Compound, Symmetry, Case, Functional, Remark, Substitutional energy [eV]
SrReO3 (strontium rhenium oxide), "C2/m, No. 12", "vanadium substituting for rhenium, 1 in 6", HSE, -, -1.79
intermetallic Mo3Cr, "P4/mmm, No. 123", "tungsten substituting for molybdenum (W_{Mo}) (14-fold site), 1 in 24", r²SCAN+SOC, -, 0.00
intermetallic Pt3Al, "I4/mcm, No. 140", "lead substituting for aluminum (Pb_{Al}), 1 in 8", r²SCAN, -, 2.81
CsHF, "C2/m, No. 12", "chlorine substituting for fluorine (Cl_{F}), 1 in 8", HSE, -, 1.46
pyrite-type MgO2, -, "barium substituting for magnesium (Ba_{Mg}), 1 in 16", GGA-PBEsol, -, 1.48
t-HfO2, -, "tellurium substituting for hafnium (Te_{Hf}), 1 in 16", r²SCAN, -, 9.42
La2PdAu3Ge4 (lanthanum palladium gold germanide), "P4mm, No. 99", "platinum substituting for gold (Pt_{Au}) (5-fold site), 1 in 12", PET-MAD-S 1.6 (machine-learned potential), -, -1.20
TiP2O6F2, P-3, "Sb substituting for P, 1 in 6", DFT-LDA, doubtful: it includes the strain energy of another functional's geometry, 4.87
Mg4CuO5 (magnesium copper oxide), "I4/mmm, No. 139", "gold substituting for copper (Au_{Cu}), 1 in 5", MACE-MPA-0 (machine-learned potential), -, 2.26
Ag2CuSbS4, "I-42m, No. 121", "chlorine substituting for sulfur (Cl_{S}), 1 in 16", r²SCAN+SOC, doubtful: it includes the strain energy of another functional's geometry, -0.74
Au7Al3, P63mc, "Cd substituting for Al, 1 in 12", GGA-PBEsol, -, 0.67
Ca2MgS3, P-3m1, "Sb substituting for Mg, 1 in 4", GGA-PBEsol, -, 4.05
Ti4InGeN2, "P-6m2, No. 187", "sulfur substituting for nitrogen (S_{N}), 1 in 8", r²SCAN+rVV10, -, 2.27
CrRh2Se4 (chromium rhodium selenide), "P-1, No. 2", "manganese substituting for rhodium (Mn_{Rh}), 1 in 8", r²SCAN+rVV10, doubtful: it includes the strain energy of another functional's geometry, -0.82
Ti3Co4Cu, R-3m, "Pt substituting for Co (next to 6 Co, 3 Cu and 5 Ti), 1 in 16", GGA-PBEsol, "doubtful: the cells may be in different spin or electronic states, so their differences needn't come from the stated change", -0.52
intermetallic Mg2ScPd, "Cmcm, No. 63", "titanium substituting for scandium (Ti_{Sc}), 1 in 6", HSE, -, 1.37
TaNb2MoC2, P3m1, "B substituting for C (next to 6 Nb), 1 in 8", r²SCAN, -, 0.61
BaLaO, P4/nmm, "S substituting for O, 1 in 8", SevenNet-0 (machine-learned potential), doubtful: it relaxed to a cell whose proportions differ from the given one's by over 8%, 4.12
Ga3AlP2Sb2, "Cmm2, No. 35", "tin substituting for gallium (Sn_{Ga}) (site 2 of 2), 1 in 12", GGA-PBEsol, -, 1.09
2H-TaSe2, -, "tellurium substituting for tantalum (Te_{Ta}), 1 in 8", rMS-RPBEl, doubtful: it includes the strain energy of another functional's geometry, 3.67
W4Se3Te5, "P3m1, No. 156", "iodine substituting for tellurium (I_{Te}) (site 3 of 5), 1 in 15", r²SCAN+rVV10, -, 1.21
Hf2CrSi2 (hafnium chromium silicide), "P4/mbm, No. 127", "titanium substituting for chromium (Ti_{Cr}), 1 in 6", GGA-PBEsol, -, -0.73
La3AlO (lanthanum aluminum oxide), "Cmcm, No. 63", "zirconium substituting for lanthanum (Zr_{La}) (15-fold site), 1 in 18", PET-OMat-S (machine-learned potential), -, 0.48
Mg2Pb3S3Se2, "C2/m, No. 12", "bromine substituting for sulfur (Br_{S}) (next to 3 Mg and 3 Pb), 1 in 9", HSE, doubtful: it includes the strain energy of another functional's geometry, 0.76